Calculations on the reaction O-H* + Hf(OiPr)4 → O-Hf(OiPr)3* + iPrOH (Hf(OiPr)4 = tetraisopropoxohafnium) at a full inhibitor layer of bis(dimethylamino)dimethylsilane (bound by SiMe2(NMe2)2 + H* → SiC4H12N* + C2H7N; 1.7 per nm²) on OH-terminated amorphous HfO2 (6.7 OH nm⁻²) (surface cell area 1.19 nm², p = 10 Pa) with transition-state theory on rev-vdW-DF2//r2SCAN+rVV10 (remark: not checked against measurements; a surface atom is drawn up, over an unknown barrier; crowded by its periodic images; from a constrained structure, not a true saddle; one patch of a glass that a learned potential made; the top may be a constrained point on the way into the layer; with estimated vibrations) yield a kB T² d ln k/dT for the reaction from the adsorbed state at 250 °C of 1.30 eV and a lg(k/s⁻¹) for the reaction starting from the adsorbed state, 250 °C of -1.2.
With transition-state theory on rev-vdW-DF2//r2SCAN+rVV10, we obtain for tricarbonyl(trimethylenemethane)ruthenium adsorbed on a full inhibitor layer of 1,2,4-triazole (bound by triazole → C2H2N3* + ½ H2; 5.4 per nm²) on clean Cu(111) surface (surface cell area 1.48 nm², p = 10 Pa) (remark: not checked against measurements; with estimated vibrations) a log10 of the equilibrium fractional coverage by the intact molecule at 250 °C, ignoring reactions of -10.5.
With transition-state theory on ωB97M-V//r2SCAN+rVV10, we obtain for the reaction O-H* + Ru(EtCp)(dmpd) → O-Ru(EtCp)* + Hdmpd (Ru(EtCp)(dmpd) = (2,4-dimethylpentadienyl)(ethylcyclopentadienyl)ruthenium) at a full inhibitor layer of butylphosphonic acid (bound by BuPO3H2 + OH* → PC4H10O3* + H2O; 0.7 per nm²) on methylated amorphous SiO2 (a model of SiOCH), with 2.8 Si-CH3 and 1.4 OH per nm² (1.45 nm² cell, gas at 10 Pa) (remark: not checked against measurements; from a constrained structure, not a true saddle; one patch of a glass that a learned potential made; the slab may have a lower form; the top may be a constrained point on the way into the layer; with estimated vibrations) a lg(k/s⁻¹) for the reaction starting from the adsorbed state, 250 °C of -7.0.
Calculations on the reaction MoH2(PhEt)* + H2 → MoH2(H2)* + PhEt on Si(100)-(2×1), with one H on each dimer atom, carrying the product of Mo(PhEt)2 → Mo(PhEt)* + PhEt (with further changes of bonds) (slab cell with a surface area of 1.18 nm²) with HSE06-D3(BJ)//r2SCAN+rVV10 (remark: not checked against measurements; a structure isn't fully relaxed; the precursor's own reaction is doubtful) yield an energy of the separated products relative to the separated reactants of 2.88 eV.
With rev-vdW-DF2//r2SCAN+rVV10, we obtain for the reaction Mo(CO)6 → Mo(CO)5* + CO* at a full inhibitor layer of acetic acid (bound by AcOH → C2H3O* + O* + ½ H2; 3.9 per nm²) on clean Mo(110) surface (slab cell with a surface area of 1.54 nm²) (remark: not checked against measurements; other bonds change too) a final-state energy with products adsorbed, relative to reactants at infinite separation of -0.85 eV.
Calculations on H2 adsorbed on a full inhibitor layer of butanal (bound by butanal → C4H7O* + ½ H2; 5.6 per nm²) on clean TiN(100) (slab cell with a surface area of 1.78 nm²) with r2SCAN+rVV10 yield an adsorption-induced change in cell dipole moment, positive with the positive end outward of -0.02 e Å, a Δφ on adsorption of 0.02 eV, a ΔZPE for adsorption of 0.15 eV and an adsorption entropy ΔS_ads at 250 °C and 1 bar, harmonic approximation of -113 J/(mol K).
With transition-state theory on r2SCAN+rVV10, we obtain for the reaction [C8H17O3P]H* + Hf(NMe2)4 → [C8H17O3P]Hf(NMe2)3* + HNMe2 (Hf(NMe2)4 = tetrakis(dimethylamido)hafnium) at a full inhibitor layer of octylphosphonic acid (bound by OctPO3H2 → PC8H18O3* + ½ H2; 5.7 per nm²), less one molecule per cell, on bare Ru(0001) (1.57 nm² cell, gas at 10 Pa) (remark: not checked against measurements; a lower path may exist; from a constrained structure, not a true saddle; the final products' energy is unknown; the reference layer relaxed to a lower form; with estimated vibrations) a log10 of the net rate per site in s⁻¹ at 150 °C, for this reaction in the absence of competing ones of -62.2, a log10 of the net rate per site in s⁻¹ at 250 °C, for this reaction in the absence of competing ones of -51.6 and a log10 of the net rate per site in s⁻¹ at 350 °C, for this reaction in the absence of competing ones of -44.3.
With RPBE//r2SCAN+rVV10, we obtain for the reaction C6H9* + H2 → hexyne + H* at a full inhibitor layer of 3-hexyne (bound by hexyne → C6H9* + H*; 2.6 per nm²) on clean TiSi2(001) with the C54 structure (slab cell with a surface area of 1.57 nm²) (remark: r2SCAN+rVV10 missed its lab check on layers' densities and losses; other bonds change too; the slab has a lower form) a final-state energy with products adsorbed, relative to reactants at infinite separation of -0.17 eV, an energy of the separated products relative to the separated reactants of -0.06 eV and an energy cost of desorbing the volatile by-product of 0.12 eV.
With transition-state theory on optB88-vdW//r2SCAN+rVV10, we obtain for the reaction Ru(EtCp)(dmpd) → RuC14H20* (in which its Ru-C bond parts; Ru(EtCp)(dmpd) = (2,4-dimethylpentadienyl)(ethylcyclopentadienyl)ruthenium) on OH-terminated a-MoO3 (4.1 OH/nm²) as a model for molybdenum native oxide (surface cell area 1.46 nm², p = 10 Pa) (remark: r2SCAN+rVV10 missed its lab check on sticking probabilities; a spin crossing wasn't calculated; an approximate top, which may be no true saddle; an electron probably moves on adsorption; its electronic state is in doubt; one patch of a glass that a learned potential made; the adsorbed molecule is an ion; the path was followed in a higher electronic state; the product can fall back, so it assumes a further step that takes 1 s; with estimated vibrations) a log10 of the net rate per site in s⁻¹ at 150 °C, for this reaction in the absence of competing ones of 0.0, a log10 of the net rate per site in s⁻¹ at 250 °C, for this reaction in the absence of competing ones of -0.2, a log10 of the net rate per site in s⁻¹ at 350 °C, for this reaction in the absence of competing ones of -0.6 and a log10 of the net rate per site in s⁻¹ at 450 °C, for this reaction in the absence of competing ones of -2.3.
Calculations on the reaction [C8H17O3P]H* + Hf(NMe2)4 → [C8H17O3P]Hf(NMe2)3* + HNMe2 (Hf(NMe2)4 = tetrakis(dimethylamido)hafnium) at a full inhibitor layer of octylphosphonic acid (bound by OctPO3H2 + NH2* → PC8H18O3* + NH3; 4.3 per nm²) on amorphous Si3N4 with 4.3 NH2 and 4.3 NH per nm² (1.16 nm² cell, gas at 10 Pa) with transition-state theory on optB88-vdW//r2SCAN+rVV10 (remark: not checked against measurements; from a constrained structure, not a true saddle; its edge-sharing tetrahedra may be unusually reactive; one patch of a glass that a learned potential made; the final products' energy is unknown; the slab has a lower form; with estimated vibrations) yield a log10 of the net rate per site in s⁻¹ at 150 °C, for this reaction in the absence of competing ones of -49.1, a log10 of the net rate per site in s⁻¹ at 250 °C, for this reaction in the absence of competing ones of -41.0 and a log10 of the net rate per site in s⁻¹ at 350 °C, for this reaction in the absence of competing ones of -35.5.
Calculations on the reaction Mo(cht)(CO)3 → C10H7MoO3* + H* (by C-H scission; Mo(cht)(CO)3 = tricarbonyl(cycloheptatriene)molybdenum) at a full inhibitor layer of ethanol (bound by EtOH → C2H5O* + ½ H2; 6.7 per nm²) on bare W(110) (1.48 nm² cell) with optB88-vdW//r2SCAN+rVV10 (remark: not checked against measurements; a product has no bond to the surface, and might desorb; the inhibitors move aside, over an unknown barrier) yield a final-state energy with products adsorbed, relative to reactants at infinite separation of 0.25 eV.
With r2SCAN+rVV10, we obtain for the reaction Mo(NMe2)4 → C8H23MoN4* + H* (by C-H scission; Mo(NMe2)4 = tetrakis(dimethylamido)molybdenum) on amorphous RuO2 film on Ru(0001) bearing 3.8 OH/nm² (model of the native oxide on Ru) (slab cell with a surface area of 1.57 nm²) (remark: one patch of a glass that a learned potential made) a dTS(C–H) of the bond cleaved in the reaction of 1.62 Å and a lower bound on the imaginary frequency of the transition state of 452 cm-1.
Calculations on the reaction Ru(tmm)(CO)3 → Ru(tmm)(CO)2* + CO* (Ru(tmm)(CO)3 = tricarbonyl(trimethylenemethane)ruthenium) at a full inhibitor layer of (dimethylamino)trimethylsilane (bound by SiMe3(NMe2) → SiC4H12N* + CH3*; 1.1 per nm²) on bare WC(0001), W-terminated (slab cell with a surface area of 0.88 nm²) with rev-vdW-DF2//r2SCAN+rVV10 (remark: not checked against measurements) yield an apparent activation energy relative to the separated reactants of -3.20 eV, a surface reaction barrier starting from the adsorbed state of 0.15 eV, an ETS(inhibited) − ETS(uninhibited), each at its best site of 2.27 eV and a final-state energy with products adsorbed, relative to reactants at infinite separation of -3.61 eV.
Calculations on the reaction Ge-H* + MoOCl4 → Ge-Cl* + MoHOCl3 on Ge(100)-2×1:H, with a single H on every dimer atom (slab cell with a surface area of 1.28 nm²) with r2SCAN+rVV10 yield a Ge-Cl distance of the bond formed in the reaction, in the product geometry of 2.19 Å.
With rev-vdW-DF2//r2SCAN+rVV10, we obtain for the reaction Ru(dmpd)* + H2 → RuH* + Hdmpd on AlN(0001), with NH2 on three in four of the top Al atoms and NH3 on the rest, carrying the product of N-H* + Ru(dmpd)2 → N-Ru(dmpd)* + Hdmpd (1.00 nm² cell) (remark: not checked against measurements; the polar slab has an unscreened field; the precursor's own reaction is doubtful; the reference surface relaxed to a lower form) a final-state energy with products adsorbed, relative to reactants at infinite separation of 0.50 eV.
With optB88-vdW//r2SCAN+rVV10, we obtain for the reaction O-H* + Ru(EtCp)2 → O-Ru(EtCp)* + EtCpH (Ru(EtCp)2 = bis(ethylcyclopentadienyl)ruthenium) on GaN(0001) with θ(OH) = 0.75 and θ(H2O) = 0.25 per top-layer Ga atom (slab cell with a surface area of 1.05 nm²) (remark: r2SCAN+rVV10 missed its lab check on barriers; a lower path may exist; the polar slab has an unscreened field; the slab has a lower form) a surface reaction barrier starting from the adsorbed state of 2.27 eV and an apparent activation energy relative to the separated reactants of 1.27 eV.
With r2SCAN+rVV10, we obtain for the reaction Ru(tmm)(CO)3 → Ru(tmm)(CO)2* + CO (Ru(tmm)(CO)3 = tricarbonyl(trimethylenemethane)ruthenium) at a full inhibitor layer of 3-hexyne (bound by hexyne + H* → C6H11*; 2.7 per nm²) on amorphous WO3 with 4.1 OH per nm² (a model of tungsten's native oxide) (1.46 nm² cell) (remark: not checked against measurements; from a constrained structure, not a true saddle; one patch of a glass that a learned potential made) an apparent activation energy relative to the separated reactants of 1.52 eV, a surface reaction barrier starting from the adsorbed state of 2.22 eV and an ETS(inhibited) − ETS(uninhibited), each at its best site of 0.59 eV.